Simulation summary

C16 Zr2Ni (space group I4/mcm), relaxed using the r2SCAN functional / PBEsol + Boltzmann transport with a constant relaxation time (remark: the same calculation in r2SCAN missed its lab check on Hall coefficients for a constant mean free path; the mean Hall coefficient's sign depends on the scattering that is assumed) / ordinary weak-field Hall coefficient at 295 K (negative if electron-like) (field along a) 0.685 ×10⁻¹⁰ m³/C / ordinary weak-field Hall coefficient at 295 K (negative if electron-like) (field along c) -2.44 ×10⁻¹⁰ m³/C / ordinary weak-field Hall coefficient at 295 K (negative if electron-like) (averaged over directions) -0.358 ×10⁻¹⁰ m³/C
Ni2HfSb (space group P63/mmc), relaxed using the r2SCAN functional / LAK + Boltzmann transport with a constant relaxation time (remark: the same calculation in r2SCAN missed its lab check on Hall coefficients for a constant mean free path; so anisotropic that a polycrystal's value can lie far from the mean) / ordinary weak-field Hall coefficient at 295 K (negative if electron-like) (field along a) 4.83 ×10⁻¹⁰ m³/C / ordinary weak-field Hall coefficient at 295 K (negative if electron-like) (field along c) 8.18 ×10⁻¹⁰ m³/C / ordinary weak-field Hall coefficient at 295 K (negative if electron-like) (averaged over directions) 5.94 ×10⁻¹⁰ m³/C
BaCd (space group Pm-3m), relaxed using the r2SCAN functional / LAK + Boltzmann transport with a constant relaxation time (remark: the same calculation in r2SCAN missed its lab check on Hall coefficients for a constant mean free path) / ordinary weak-field Hall coefficient at 295 K (negative if electron-like) -0.103 ×10⁻¹⁰ m³/C
La5Pb3As (space group P63/mcm), relaxed using the r2SCAN functional / HSE06 + Boltzmann transport with a constant mean free path (remark: the same calculation in r2SCAN missed its lab check; its Fermi surface is small, so slight doping could change this greatly; this method found a gap on its coarse mesh, which may be false; the mean Hall coefficient's sign depends on the scattering that is assumed) / ordinary weak-field Hall coefficient at 295 K (negative if electron-like) (field along a) 94.9 ×10⁻¹⁰ m³/C / ordinary weak-field Hall coefficient at 295 K (negative if electron-like) (field along c) -352 ×10⁻¹⁰ m³/C / ordinary weak-field Hall coefficient at 295 K (negative if electron-like) (averaged over directions) -54.1 ×10⁻¹⁰ m³/C
Sr5Al9 (space group R-3m), relaxed using the r2SCAN functional / r2SCAN + SOC + Boltzmann transport with a constant mean free path (remark: the same calculation in r2SCAN missed its lab check; so anisotropic that a polycrystal's value can lie far from the mean) / ordinary weak-field Hall coefficient at 295 K (negative if electron-like) (field along a) 6.22 ×10⁻¹⁰ m³/C / ordinary weak-field Hall coefficient at 295 K (negative if electron-like) (field along c) 3.00 ×10⁻¹⁰ m³/C / ordinary weak-field Hall coefficient at 295 K (negative if electron-like) (averaged over directions) 5.15 ×10⁻¹⁰ m³/C
La4CoCd (space group F-43m), relaxed using the r2SCAN functional / HSE06 + Boltzmann transport with a constant relaxation time (remark: the same calculation in r2SCAN missed its lab check on Hall coefficients for a constant mean free path) / ordinary weak-field Hall coefficient at 295 K (negative if electron-like) -19.9 ×10⁻¹⁰ m³/C
CaAg (space group Cmcm), axes a < c < b / PBEsol + Boltzmann transport with electron-phonon scattering (remark: the same calculation in r2SCAN missed its lab check on Hall coefficients for a constant mean free path) / ordinary weak-field Hall coefficient at 295 K (negative if electron-like) (field along a) -0.774 ×10⁻¹⁰ m³/C / ordinary weak-field Hall coefficient at 295 K (negative if electron-like) (field along b) -0.181 ×10⁻¹⁰ m³/C / ordinary weak-field Hall coefficient at 295 K (negative if electron-like) (field along c) -1.19 ×10⁻¹⁰ m³/C / ordinary weak-field Hall coefficient at 295 K (negative if electron-like) (averaged over directions) -0.715 ×10⁻¹⁰ m³/C / phonon-limited Hall mobility at 295 K (from the means over directions) 7.0 cm²/(V s)
YRh2B2C (space group I4/mmm), relaxed using the r2SCAN functional / HSE06 + Boltzmann transport with a constant mean free path (remark: the same calculation in r2SCAN missed its lab check) / ordinary weak-field Hall coefficient at 295 K (negative if electron-like) (field along a) 2.33 ×10⁻¹⁰ m³/C / ordinary weak-field Hall coefficient at 295 K (negative if electron-like) (field along c) 2.09 ×10⁻¹⁰ m³/C / ordinary weak-field Hall coefficient at 295 K (negative if electron-like) (averaged over directions) 2.25 ×10⁻¹⁰ m³/C